Simulation summary

monoclinic zirconia, point defect N_O, on the O site with 3 Zr neighbours at a mean 2.09 Å, net spin 1 μB at charge +4 and 0 μB at charge +3, in a metastable form at charge +4 by HSE06 (remark: it has rearranged away from the named sites; one charge is never the lowest (negative U); the spin is unsure; the host also self-traps holes; such barriers missed their lab check, and real ones can be far lower) → classical thermal barrier for hole capture from the 1D configuration-coordinate model, starting charge state +3 0.00 eV, activation barrier for capture of a hole at charge +3, Marcus model 0.00 eV
4H-silicon carbide, point defect In_C, 4H polytype, hexagonal (h) C site, charge +2, 3 unpaired electrons by HSE06 (partly with r²SCAN force constants) + T-matrix (remark: not checked against measurements; the defect's scattering is probably a little low; a charged defect's resonance can depend on the cell's size; leaves out scattering by the defect's spin or reorientation; from a small supercell, whose images affect the defect strongly) → f_res,min from the phonon scattering phase shifts, sharp or broad resonance 2.9 THz